[rev-vdW-DF2] Mo(110) with adsorbed MoO(CH₃): Mo-O bond length within the adsorbate = 2.16 Å
[rev-vdW-DF2] MoOI₂ adsorbate on the silicon-terminated (112) face of tetragonal-phase MoSi₂ (remark: some starts fell apart, so it may be short-lived): Mo-O bond length within the adsorbate = 2.07 Å
[rev-vdW-DF2] MoOCl₂* on Si-terminated Mo₃Si(110) (remark: some starts fell apart, so it may be short-lived): Mo-O bond length within the adsorbate = 2.09 Å
[rev-vdW-DF2] MoO(NH₃)Cl₂* on the Mo/N-terminated β-Mo₂N(001) surface (remark: some starts fell apart, so it may be short-lived): Mo-O bond length within the adsorbate = 1.89 Å